Simulation summary

## a shorted capacitor of wurtzite Al0.67Sc0.33N (0001) between Ti-ended TiN(111) electrodes, 8 cation planes thick, ordered alloy with zigzag chains of the rarer cation, rock-salt TiN strained to fit the film, abrupt single-domain model, with Mo in place of the metal of the electrode's first plane at its top interface, polarized toward the top interface, planes counted from the interface that the polarization points away from
r²SCAN+rVV10 results
remark: not checked against measurements; the electrode is strained by up to 5.6%
density of states at the Fermi level in cation plane 1: 0.084 per eV per cation
density of states at the Fermi level in cation plane 2: 0.0098 per eV per cation
density of states at the Fermi level in cation plane 3: 0.0013 per eV per cation
density of states at the Fermi level in cation plane 4: 0.00015 per eV per cation
density of states at the Fermi level in cation plane 5: 0.00027 per eV per cation
density of states at the Fermi level in cation plane 6: 0.00094 per eV per cation

## BN (F-43m), Si on B's site, charge 0, spin 1/2, about C3v symmetry, nucleus: N with 3 B at 1.58 Å and 1 Si at 1.69 Å, 1.69 Å from the atom with the most spin
r²SCAN on HSE06 geometries results
remark: this charge is never the stable one; the cell is far too small for this state; in a test radical the isotropic part was over 25% off the all-electron value
isotropic ¹⁴N hyperfine coupling a: 23.6 MHz
axial ¹⁴N hyperfine coupling b (A∥ = a + 2b): 0.07 MHz

## Mo(110) (clean), band of the bend of CH bonded to two C and Mo (the 6th highest in wavenumber of 6 such; 2 modes per cell) at the reacting site after the step aniline → NHPh* + H* (aniline dissociates at a bond to H), cell area 1.1 nm²
r²SCAN+rVV10 results
remark: such values missed their lab check in r2SCAN+rVV10; the product may have lower forms
harmonic wavenumber (intensity-weighted mean): 699 cm-1

## a-InGaZnO (In:Ga:Zn = 3:1:1), Zn atom (bonded to 4 O; to 3 O without the defect; 3.40 Å from the defect) at an O vacancy holding one H (charge +1; as H on metal; the missing O was bonded to 2 In and 2 Zn; nearest metals Zn at 1.5 Å, In at 2.2 Å, In at 2.3 Å, Zn at 2.3 Å and Zn at 3.4 Å)
DFT (r2SCAN) results
remark: such values missed their lab check; a learned potential made the glass
quadrupole coupling C_Q of ⁶⁷Zn: 31.5 MHz
field-gradient asymmetry η: 0.75

## unmodified nickel (111), ordered monolayer of the thiol C11H24OS (R-SH → RS* + ½ H2, R = 11-hydroxyundecyl), 3.85 molecules/nm², 1 per cell
optB88-vdW on rev-vdW-DF2 geometries results
remark: not checked against measurements; noisy by about 0.05 eV
work function of the uncoated surface: 5.39 eV

## Zn₂SiO₄ in the amorphous state, reaction Zn-O + CH3OH → Zn-OCH3 + H-O of one molecule with one Zn-O bond, at a 1.97 Å Zn–O bond taken as representative, attacked Zn coordinated to 4 O, leaving O to 1 Si and 2 Zn at angles of 117° and 130° to the bond, IS with the molecule adjacent
r²SCAN+rVV10 results
remark: a learned potential made the glass; other bonds change too
distance from the attacked Zn to the leaving O: 1.96 Å
distance from the attacked Zn to the molecule's O: 2.12 Å
distance from the molecule's O to the transferred H: 1.02 Å
distance from the leaving O to the transferred H: 2.69 Å

## amorphous In-Zn oxide (In:Zn = 1:1), In atom (bonded to 6 O; 3.81 Å from the defect) at interstitial H (charge -1; as H on metal; nearest metals Zn at 1.6 Å, In at 2.0 Å, Zn at 2.4 Å, Zn at 2.7 Å and Zn at 3.1 Å)
LAK on r²SCAN geometries results
remark: such values missed their lab check, which had only other elements; a learned potential made the glass; usually not the lowest form at this charge; includes a lasting rearrangement of the glass
quadrupole coupling C_Q of ¹¹⁵In: -78 MHz

## clean rutile SnO₂ (110) surface, ordered monolayer of the sulfonic acid C8H18O3S (R-SO3H → RSO3* + H*, R = octyl, H* on a surface anion), 2.33 molecules/nm², 1 per cell
rev-vdW-DF2 results
remark: this kind of calculation missed its lab check; sensitive to the slab's thickness; such changes were mostly too negative
change in work function on coating (the step in the vacuum level, with no band bending): -1.21 eV

## reaction Pt(CH3)3(Cp)* + H* → Pt(CH3)3* + CpH* on Si-terminated PtSi(011) (axes b < a < c) precovered with 2.5 H per nm², surface cell area 1.58 nm²
RPBE//rev-vdW-DF2 results
remark: the path may rise further; only an estimate, as no saddle converged
activation barrier from the separately adsorbed reactants: 1.33 eV

## amorphous ternary oxide containing gallium and zinc in a mole ratio of 1 to 1, Ga atom (bonded to 4 O; 3.68 Å from the defect) at an O vacancy (charge +2; the missing O was bonded to 2 Ga and 1 Zn; nearest metals Ga at 3.0 Å, Zn at 3.0 Å, Ga at 3.0 Å, Ga at 3.0 Å and Ga at 3.7 Å)
HSE06 on r²SCAN geometries results
remark: such values missed their lab check; a learned potential made the glass; includes a lasting rearrangement of the glass
quadrupole coupling C_Q of ⁷¹Ga: -16.9 MHz

## alpha-Al₂O₃ (R3̄c, No. 167), C–Ge complex (CAl–GeAl), charge -1, spin 1/2, about C3 symmetry, nucleus: Al with 6 O at 1.84 to 2.00 Å, 4.4 Å from the atom with the most spin, mean of 3 alike
DD-PBE0 on HSE06 geometries results
remark: this charge is never the stable one
quadrupole coupling eQVzz/h of ²⁷Al: 3.28 MHz
net spin on the atom (in its Voronoi cell): 0.002 electrons

## (101) surface of α-cristobalite SiO₂ with 4.9 Q³ silanols/nm², loss peak (mostly the O-H stretch of hydrogen-bonded OH bonded to Si; the 3rd highest in wavenumber of 3 such) in the infrared difference spectrum (after less before, reacting groups only, field normal to the surface, 20 cm-1 line width) of the step Si-O-H* + HfCl4 → Si-O-HfCl3* + HCl (earlier: SiCl4 binds at O-H and loses Cl as HCl, then H2O replaces the grafted group's Cl with OH, releasing HCl (three times)), cell area 1.6 nm²
r²SCAN+rVV10 results
remark: not checked against measurements; the product may have lower forms
infrared intensity lost (per cell, as that of one line of the same height): 8.1 km/mol

## amorphous ternary oxide containing gallium and zinc in a mole ratio of 1 to 5, Ga atom (bonded to 4 O; 3.22 Å from the defect) at an O vacancy (charge 0; the missing O was bonded to 4 Zn; nearest metals Zn at 1.6 Å, Zn at 1.7 Å, Zn at 1.9 Å, Zn at 2.4 Å and Zn at 3.1 Å)
LAK on r²SCAN geometries results
remark: such values missed their lab check; a learned potential made the glass
quadrupole coupling C_Q of ⁷¹Ga: 11.2 MHz

## bare amorphous HfO2, Cl atom (bonded to Hf of the surface) of reacted SiMe3Cl (split into C3H9Si (on O) and Cl (on Hf)), coverage 0.84 per nm²
HSE06 ΔSCF on r²SCAN+rVV10 geometries results
remark: its lab check passed, but had no case like this; one small patch, and a learned potential made the glass; other products may be lower
core-level Cl 2p3/2 binding energy (from the vacuum level of the adsorbate-free surface, calibrated to one measured line): 203.58 eV

## AlN, W substituting for Al (WAl), spin-polarized, total moment 4 μB at charge state -1 and 5 μB at charge state -2
DD-r²SCAN results
transition level above valence band (-1/-2): 5.71 eV
transition level below conduction band (-1/-2): 0.94 eV

## bare Ir(111), ordered monolayer of the amine C18H39N (R-NH2 → RNH2*, R = octadecyl), 5.24 molecules per nm², 1 per cell
BEEF-vdW on rev-vdW-DF2 geometries results
remark: not checked against measurements
work function of the uncoated surface: 5.72 eV

## P21/c Hf₀.₅Zr₀.₅O₂ with 12.5% of the cations replaced by Y, charge-balanced by O vacancies at 3.12% site concentration, coherent with the (111) plane of the polar phase at +2% biaxial strain, in its own most stable orientation, one SQS supercell (Hf₁₄Zr₁₄Y₄O₆₂)
DFT (PBEsol) results
remark: not checked against measurements; the polar phase is strongly distorted
energy relative to the polar Pca21 film: 7.7 meV per formula unit

## hydroxylated wurtzite ZnO(0001), with 5.6 bridging OH per nm², O atom (bonded to H and C, and to Zn of the surface; accepting an H bond from O, donating an H bond to O) of intact adsorbed acetylacetone (enol), coverage 0.92 per nm²
PBEsol ΔSCF on r²SCAN+rVV10 geometries results
remark: the slab has an unscreened polarization field; the slab's own field lowers the top's lines by roughly 0.2 eV against the substrate's; at best metastable, as a reacted form is lower; a bond of the surface opens
core-level O 1s binding energy (from the vacuum level of the adsorbate-free surface, calibrated to one measured line): 535.61 eV
core-level O 1s binding-energy shift (relative to the substrate's own line): 2.09 eV

## GaAlAs2 (P-4m2) with C on 3.12% of the As sites (6.8×10²⁰ cm⁻³), ordered alloy, periodic array of neutral dopants, at the undoped r2SCAN lattice, no spin-orbit coupling
LAK on r²SCAN geometries results
remark: not checked against measurements
shift of the valence band edge on doping (aligned at the host's cores): 0.053 eV
spectral weight kept by the valence band edge: 98 %
share of the valence band edge on C: 1.9 %
shift of the conduction band edge on doping (aligned at the host's cores): 0.012 eV
spectral weight kept by the conduction band edge: 98 %
share of the conduction band edge on C: 1.5 %

## saddle point for the gas-phase Si(CH₃)(OCH₃)₃ + Al(CH₃)₃ → Si(CH₃)₂(OCH₃)₂ + Al(CH₃O)(CH₃)₂ ligand-exchange reaction, on the singlet potential energy surface
ωB97X-D3(BJ) results
magnitude of the imaginary frequency: 116 cm-1
Si-Al distance (additional bond between the two reactants): 2.81 Å
Si-Al Mayer bond order (additional bond between the two reactants): 0.13
total Hirshfeld charge on the first reactant's atoms: -0.02 e

## bare monoclinic ZrO2(-111), ordered monolayer of the phosphonic acid C11H25O4P (R-PO(OH)2 → RPO3H* + H*, R = 11-hydroxyundecyl, H* on a surface anion)
BEEF-vdW on rev-vdW-DF2 geometries results
remark: this kind of calculation missed its lab check; at one density or more, a proton has passed between the heads, so the equation gives their average form; at one density or more, protons moved, so the layer isn't quite the equation's product
packing density with the lowest energy per molecule (out of 2.25 and 4.51): 2.25 molecules/nm²

## V₂N (P3̄1m, No. 162), Ge solute, chemical-potential range limited by precipitation of the pure elements or by vacancies forming spontaneously, without other compounds as competing phases
optB86b-vdW on r²SCAN geometries results
remark: not checked against measurements
equilibrium activation energy of diffusion as an interstitial, from its most stable site (V-rich): 3.32 eV
equilibrium activation energy of diffusion as an interstitial, from its most stable site (N-rich): 4.70 eV

## wurtzite GaN (P63mc), Li on Ga's site next to Mg on Ga's site, charge -1, spin 1, about Cs symmetry, nucleus: N with 2 Ga at 1.92 Å, 1 Mg at 2.04 Å and 1 Li at 2.19 Å, with the most spin
hybrid DFT (HSE06) results
isotropic ¹⁴N hyperfine coupling a: 12.0 MHz
axial ¹⁴N hyperfine coupling b (A∥ = a + 2b): 18.1 MHz
quadrupole coupling eQVzz/h of ¹⁴N: 5.12 MHz
field-gradient asymmetry η: 0.44
net spin on the atom (in its Voronoi cell): 0.802 electrons
net s spin on the atom (in its PAW sphere): 0.019 electrons

## (100)-oriented Si₀.₅Ge₀.₅ with a bare surface (tilted dimers, p(2×2) superstructure), N atom (bonded to 3 Si, and to Si of the surface) of intact adsorbed trisilylamine, coverage 0.82 × 10¹⁴ cm⁻²
HSE06 ΔSCF on r²SCAN+rVV10 geometries results
remark: its lab check passed, but had no case like this; one random arrangement of the alloy; at best metastable, as a reacted form is lower
core-level N 1s binding energy (from the vacuum level of the adsorbate-free surface, calibrated to one measured line): 404.14 eV